formula & system & method & remark & NQCC C_Q for Ga-71 [MHz] \\
\hline
amorphous Ga2O3 & Ga atom (bonded to 4 O at 1.83 to 1.87 Å) (the 2nd highest in coupling of 3 such), defect-free, quenched sample 4 & r2SCAN with semicore states & such values missed their lab check; a learned potential made the glass & 15.1 \\